Computed values

SiH2Cl2 adsorbed on hydroxylated monoclinic ZrO2(-111), with 2.3 terminal OH, 2.3 bridging OH and 2.3 H2O per nm², coverage 0.75 per nm², intact
functional: r2SCAN+rVV10
remark: partly dissociated, with a bond stretched by over 18%; at best metastable, as a reacted form is lower in r2SCAN+rVV10; a bond of the surface opens
shortest adsorbate–surface Cl–Zr distance: 2.73 Å
shortest adsorbate–surface Si–O distance: 1.69 Å
shortest H···Cl hydrogen-bond distance (surface O-H donor): 2.22 Å
largest change in Si–Cl bond distance upon adsorption: 0.374 Å
largest change in Si–H bond distance upon adsorption: -0.007 Å